clean Ge(001)-(2×1) surface, ε_xx = ε_yy = −3.0%, reaction SiHCl3(g) → SiHCl2* + Cl* (dissociative adsorption; the two halves go to the two atoms of one dimer) at whichever two nearby dimer atoms give the lowest path (bare Ge and bare Ge), 2.41 nm² cell by r2SCAN+rVV10 → formed Si-Ge bond length in the final state (FS) 2.36 Å, formed Cl-Ge bond length in the final state (FS) 2.20 Å